When the (100) surface of Ti3Sb (I4/mcm) (10.4 Å film) is calculated with HSE06 (remark: doubtful: it includes the strain energy of another functional's geometry), the specific surface energy is 1.55 J/m2.

When the (010) face of Ni3Pt (C2/m) (5.2 Å slab) is calculated with MACE-MPA-0 (machine-learned potential), the specific surface energy is 2.20 J/m2.

We ran r2SCAN on the (11-20) face of Zn4HgSTe4 (R3m) (8.5 Å slab) and found that its specific surface energy is 0.18 J/m2.

When the (010) surface of Sc3SiTe2 (C2/m) (18.0 Å film) is calculated with r2SCAN, the specific surface energy is 1.41 J/m2.

When the (11-20) surface of RhCo5Ni (R3m) (3.8 Å film) is calculated with PET-OMat-S (machine-learned potential), the specific surface energy is 2.37 J/m2.

We ran r2SCAN on the (001) face of In2Ag6Au3 (C2/m) (10.1 Å slab) and found that its specific surface energy is 0.93 J/m2.

When the (110) face of AuLaSrGe (F-43m) (5.3 Å slab) is calculated with HSE06 (remark: doubtful: it includes the strain energy of another functional's geometry), the specific surface energy is 0.58 J/m2.

We ran r2SCAN on the (110) face of MnP-type PtGe (Pnma) (7.8 Å slab) and found that its specific surface energy is 1.30 J/m2.

We ran LDA on the (100) surface of Li2SnO3 (Cmc21) (10.1 Å film) (remark: doubtful: it includes the strain energy of another functional's geometry) and found that its specific surface energy is 0.70 J/m2.

When the (110) face of CeYbSe3 (Cmcm) (3.8 Å slab) is calculated with PET-OMat-S (machine-learned potential), the specific surface energy is 0.65 J/m2.

When the (010) face of HgTi2Br4 (C2/m) (3.4 Å slab) is calculated with HISS (remark: doubtful: it includes the strain energy of another functional's geometry), the specific surface energy is 0.15 J/m2.

We ran PBEsol+SOC on the (110) surface of Sc5CoAg4 (P4/mmm) (4.6 Å film) (remark: doubtful: it includes the strain energy of another functional's geometry) and found that its specific surface energy is 1.24 J/m2.

When the (010) face of In2Te (Cmcm) (6.5 Å slab) is calculated with r2SCAN+SOC, the specific surface energy is 0.30 J/m2.

When the (010) face of Cu6Au5Ni (Cmmm) (17.5 Å slab) is calculated with PBEsol, the specific surface energy is 1.41 J/m2.

We ran HISS on the (110) face of GaCoFeCr (F-43m) (8.0 Å slab) (remark: doubtful: it includes the strain energy of another functional's geometry) and found that its specific surface energy is 0.50 J/m2.

When the (110) face of SnCdPb2Te4 (P4mm) (12.6 Å slab) is calculated with r2SCAN, the specific surface energy is 0.16 J/m2.